Calculated properties

| crystal | system | theory | remark | result |
|---|---|---|---|---|
| hydrogenated a-SiC containing 42 atom % H (Si40C44H60 supercell) | one He atom, at one cell's bottleneck, in a ring of 13 Si and 13 C atoms, centred 1.23 Å from the nearest atom of the undisturbed glass, closest contact He to H 1.78 Å | PBE0-D3(BJ) on r²SCAN+rVV10 geometries | not checked against measurements; the glass is a bond-switching model | overall permeation barrier along the optimal minimum-energy path (MEP) through the glass, referenced to the isolated gas species 0.55 eV; energy barrier for diffusion along the easiest path through the glass (highest point minus lowest-energy site) 0.57 eV |
| amorphous Sc2O3 | one Kr atom, at one cell's bottleneck, in a ring of 5 Sc and 5 O atoms, centred 1.29 Å from the nearest atom of the undisturbed glass, closest contact Kr to O 2.54 Å | rev-vdW-DF2 on r²SCAN+rVV10 geometries | not checked against measurements; a learned potential made the glass; bonds of the glass change; a lower path may be missing | overall permeation barrier along the optimal minimum-energy path (MEP) through the glass, referenced to the isolated gas species 5.80 eV; energy barrier for diffusion along the easiest path through the glass (highest point minus lowest-energy site) 2.88 eV |
| vitreous Ta3N5 | one H2 molecule, at one cell's bottleneck, in a ring of 4 Ta and 4 N atoms, centred 1.98 Å from the nearest atom of the undisturbed glass, closest contact H to N 1.89 Å | r²SCAN on r²SCAN+rVV10 geometries | not checked against measurements; a learned potential made the glass; for the intact gas, which may also react with the glass | overall permeation barrier along the optimal minimum-energy path (MEP) through the glass, referenced to the isolated gas species 2.11 eV; energy barrier for diffusion along the easiest path through the glass (highest point minus lowest-energy site) 1.84 eV |
| vitreous GeO2 | one Ar atom | PBE0-D3(BJ) on r²SCAN+rVV10 geometries | not checked against measurements; a learned potential made the glass | permeation energy barrier ΔE_perm (top of the easiest pathway through the glass, with the free gas as zero), median value for 5 cells 1.08 eV; diffusion energy barrier ΔE_diff (top of the easiest pathway through the glass, with the lowest-energy site as zero), median value for 5 cells 1.30 eV |
| amorphous Ga2O3 | one triplet O2 molecule, at one cell's bottleneck, in a ring of 5 Ga and 5 O atoms, centred 1.66 Å from the nearest atom of the undisturbed glass, closest contact O to Ga 2.28 Å | r²SCAN on r²SCAN+rVV10 geometries | not checked against measurements; a learned potential made the glass; bonds of the glass change; the search can miss sites where the gas takes an electron or reacts; a lower path may be missing | overall permeation barrier along the optimal minimum-energy path (MEP) through the glass, referenced to the isolated gas species 3.24 eV; energy barrier for diffusion along the easiest path through the glass (highest point minus lowest-energy site) 2.32 eV |
| OSG network (SiCOH) of composition Si22C22O33H66 with as many CH3 groups as silicon atoms | one Cl2 molecule | r²SCAN+rVV10 | not checked against measurements; the glass is a bond-switching model; for the intact gas, which may also react with the glass; in some cells what the saddle joins is unconfirmed, or the barrier is only a lower bound for its path, or a lower path may be missing, or one of the path's saddles is unconfirmed, so the barrier may be too low, or the top is approximate, as no saddle converged | permeation energy barrier ΔE_perm (top of the easiest pathway through the glass, with the free gas as zero), median value for 5 cells 0.35 eV; E_perm incl. ZPE (top of easiest path through the glass vs. free gas, median of 5 cells) 0.38 eV; diffusion energy barrier ΔE_diff (top of the easiest pathway through the glass, with the lowest-energy site as zero), median value for 5 cells 0.85 eV; ZPE-corrected Ea for diffusion (energy maximum on the lowest-barrier route through the amorphous solid, relative to the deepest site, median of 5 cells) 0.86 eV |
| amorphous ZnSnO3 | one Ne atom | r²SCAN on r²SCAN+rVV10 geometries | not checked against measurements; a learned potential made the glass; in some cells the energy may include a settling of the glass, or the gas only turns or shifts at the saddle | permeation energy barrier ΔE_perm (top of the easiest pathway through the glass, with the free gas as zero), median value for 3 cells 2.28 eV |
| vitreous TiSi2O6 | one Kr atom, at one cell's bottleneck, in a ring of 2 Ti, 4 Si and 6 O atoms, centred 2.2 Å from the nearest atom of the undisturbed glass, closest contact Kr to O 2.73 Å | rev-vdW-DF2 on r²SCAN+rVV10 geometries | not checked against measurements; a learned potential made the glass; bonds of the glass change | overall permeation barrier along the optimal minimum-energy path (MEP) through the glass, referenced to the isolated gas species 1.68 eV; energy barrier for diffusion along the easiest path through the glass (highest point minus lowest-energy site) 1.90 eV |
| amorphous SiO2 of ordinary density, built by bond switching | one HCl molecule, at one cell's bottleneck, in a ring of 9 Si and 9 O atoms, centred 1.92 Å from the nearest atom of the undisturbed glass, closest contact H to O 2.20 Å | r²SCAN on r²SCAN+rVV10 geometries | not checked against measurements; the glass is a bond-switching model | overall permeation barrier along the optimal minimum-energy path (MEP) through the glass, referenced to the isolated gas species 1.61 eV; energy barrier for diffusion along the easiest path through the glass (highest point minus lowest-energy site) 1.81 eV |
| Si40O70 model of amorphous SiOₓ with x = 1.75 | one He atom | rev-vdW-DF2 on r²SCAN+rVV10 geometries | not checked against measurements; the glass is a bond-switching model | permeation energy barrier ΔE_perm (top of the easiest pathway through the glass, with the free gas as zero), median value for 5 cells 0.26 eV |
| hydrogenated amorphous silicon, with 10% H (modelled as H12Si108) | one Kr atom | PBE0-D3(BJ) on r²SCAN+rVV10 geometries | not checked against measurements; a learned potential made the glass; in some cells a lower path may be missing | permeation energy barrier ΔE_perm (top of the easiest pathway through the glass, with the free gas as zero), median value for 5 cells 4.50 eV; diffusion energy barrier ΔE_diff (top of the easiest pathway through the glass, with the lowest-energy site as zero), median value for 5 cells 4.78 eV |
| vitreous GeSe2 | one N2 molecule | rev-vdW-DF2 on r²SCAN+rVV10 geometries | not checked against measurements; a learned potential made the glass; in some cells the top is approximate, as no saddle converged | permeation energy barrier ΔE_perm (top of the easiest pathway through the glass, with the free gas as zero), median value for 5 cells 0.68 eV |
| amorphous GeS2 | one Cl2 molecule, at one cell's bottleneck, in a ring of 9 Ge and 9 S atoms, centred 2.16 Å from the nearest atom of the undisturbed glass, closest contact Cl to S 3.08 Å | rev-vdW-DF2 on r²SCAN+rVV10 geometries | not checked against measurements; a learned potential made the glass; for the intact gas, which may also react with the glass; one of the path's saddles is unconfirmed, so the barrier may be too low | overall permeation barrier along the optimal minimum-energy path (MEP) through the glass, referenced to the isolated gas species 0.16 eV; energy barrier for diffusion along the easiest path through the glass (highest point minus lowest-energy site) 0.97 eV |
| vitreous As2Se3 | one CO2 molecule, in the limiting constriction of one cell, whose centre lies 1.62 Å from the nearest atom of the undistorted network, shortest contact 3.04 Å for O···Se | r²SCAN on r²SCAN+rVV10 geometries | not checked against measurements; a learned potential made the glass | overall permeation barrier along the optimal minimum-energy path (MEP) through the glass, referenced to the isolated gas species 0.70 eV; energy barrier for diffusion along the easiest path through the glass (highest point minus lowest-energy site) 0.79 eV |
| vitreous Hf2Si2O5N2 | one H2O molecule, in the limiting constriction of one cell, whose centre lies 1.69 Å from the nearest atom of the undistorted network, shortest contact 1.40 Å for H···O | rev-vdW-DF2 on r²SCAN+rVV10 geometries | not checked against measurements; a learned potential made the glass; bonds of the glass change; for the intact gas, which may also react with the glass; the gas reacts beyond the saddle; a lower path may be missing | overall permeation barrier along the optimal minimum-energy path (MEP) through the glass, referenced to the isolated gas species 2.65 eV; energy barrier for diffusion along the easiest path through the glass (highest point minus lowest-energy site) 4.28 eV |
| vitreous GeSe | one N2 molecule, at one cell's bottleneck, in a ring of 10 Ge and 6 Se atoms, centred 2.32 Å from the nearest atom of the undisturbed glass, closest contact N to Se 2.79 Å | r²SCAN+rVV10 | not checked against measurements; a learned potential made the glass | overall permeation barrier along the optimal minimum-energy path (MEP) through the glass, referenced to the isolated gas species 0.92 eV; energy barrier for diffusion along the easiest path through the glass (highest point minus lowest-energy site) 1.18 eV; zero-point energy correction to the permeation barrier 0.04 eV |
| vitreous La2Si2O7 | one N2 molecule, in the limiting constriction of one cell, whose centre lies 1.74 Å from the nearest atom of the undistorted network, shortest contact 2.43 Å for N···O | PBE0-D3(BJ) on r²SCAN+rVV10 geometries | not checked against measurements; a learned potential made the glass; bonds of the glass change; what the saddle joins is unconfirmed; a lower path may be missing; the top is approximate, as no saddle converged | overall permeation barrier along the optimal minimum-energy path (MEP) through the glass, referenced to the isolated gas species 2.54 eV; energy barrier for diffusion along the easiest path through the glass (highest point minus lowest-energy site) 2.70 eV |
| vitreous Y2Si2O7 | one H2O molecule, in the limiting constriction of one cell, whose centre lies 1.81 Å from the nearest atom of the undistorted network, shortest contact 1.35 Å for H···O | PBE0-D3(BJ) on r²SCAN+rVV10 geometries | not checked against measurements; a learned potential made the glass; bonds of the glass change; for the intact gas, which may also react with the glass; the gas reacts beyond the saddle; a lower path may be missing | overall permeation barrier along the optimal minimum-energy path (MEP) through the glass, referenced to the isolated gas species 1.85 eV; energy barrier for diffusion along the easiest path through the glass (highest point minus lowest-energy site) 2.72 eV |
| vitreous InGaZnO4 | one Kr atom, in the limiting constriction of one cell, whose centre lies 1.64 Å from the nearest atom of the undistorted network, shortest contact 2.60 Å for Kr···Zn | rev-vdW-DF2 on r²SCAN+rVV10 geometries | not checked against measurements; a learned potential made the glass; bonds of the glass change; the gas only turns or shifts at the saddle; one of the path's saddles is unconfirmed, so the barrier may be too low; a lower path may be missing | overall permeation barrier along the optimal minimum-energy path (MEP) through the glass, referenced to the isolated gas species 5.13 eV; energy barrier for diffusion along the easiest path through the glass (highest point minus lowest-energy site) 3.83 eV |
| vitreous MgSiO3 | one N2 molecule, at one cell's bottleneck, in a ring of 3 Mg, 3 Si and 6 O atoms, centred 1.86 Å from the nearest atom of the undisturbed glass, closest contact N to O 2.41 Å | rev-vdW-DF2 on r²SCAN+rVV10 geometries | not checked against measurements; a learned potential made the glass; bonds of the glass change; one of the path's saddles is unconfirmed, so the barrier may be too low; a lower path may be missing | overall permeation barrier along the optimal minimum-energy path (MEP) through the glass, referenced to the isolated gas species 3.67 eV; energy barrier for diffusion along the easiest path through the glass (highest point minus lowest-energy site) 3.20 eV |
| organosilicate glass (SiCOH) with CH3/Si = 1/3 (Si30C10O55H30 model) | one NH3 molecule, one amorphous cell, at the diffusion path's bottleneck, nearest atom 1.11 Å from its center in the gas-free matrix, minimum penetrant–matrix distance H–H 2.08 Å | rev-vdW-DF2 on r²SCAN+rVV10 geometries | not checked against measurements; the glass is a bond-switching model; a lower path may be missing; the top is approximate, as no saddle converged | overall permeation barrier along the optimal minimum-energy path (MEP) through the glass, referenced to the isolated gas species 0.36 eV; energy barrier for diffusion along the easiest path through the glass (highest point minus lowest-energy site) 0.87 eV |
| vitreous LaAlO3 | one Ar atom, at one cell's bottleneck, in a ring of 4 Al, 2 La and 6 O atoms, centred 1.13 Å from the nearest atom of the undisturbed glass, closest contact Ar to O 2.59 Å | rev-vdW-DF2 on r²SCAN+rVV10 geometries | not checked against measurements; a learned potential made the glass; bonds of the glass change | overall permeation barrier along the optimal minimum-energy path (MEP) through the glass, referenced to the isolated gas species 3.43 eV |
| vitreous Y2O3 | one H2 molecule, at one cell's bottleneck, in a ring of 4 Y and 4 O atoms, centred 1 Å from the nearest atom of the undisturbed glass, closest contact H to O 1.61 Å | PBE0-D3(BJ) on r²SCAN+rVV10 geometries | not checked against measurements; a learned potential made the glass; bonds of the glass change; for the intact gas, which may also react with the glass | overall permeation barrier along the optimal minimum-energy path (MEP) through the glass, referenced to the isolated gas species 1.35 eV; energy barrier for diffusion along the easiest path through the glass (highest point minus lowest-energy site) 1.06 eV |
| amorphous Zr2Al2O7 | one N2 molecule, at one cell's bottleneck, in a ring of 3 Al, 2 Zr and 5 O atoms, centred 0.52 Å from the nearest atom of the undisturbed glass, closest contact N to O 2.16 Å | r²SCAN+rVV10 | not checked against measurements; a learned potential made the glass; bonds of the glass change; for the intact gas, which may also react with the glass | overall permeation barrier along the optimal minimum-energy path (MEP) through the glass, referenced to the isolated gas species 4.21 eV; energy barrier for diffusion along the easiest path through the glass (highest point minus lowest-energy site) 3.33 eV; zero-point energy correction to the permeation barrier 0.07 eV |